Simulation summary

At the r2SCAN linear response level, orthorhombic K2CuPtO4 (Cmmm) shows a magnon bandwidth from linear-response theory of 344 meV, a Weiss constant θ from linear-response J_ij of -267 K, a spin-wave velocity (linear response) of 151.9 km s⁻¹ and a linear-response MFA antiferromagnetic transition temperature T_N of 399 K.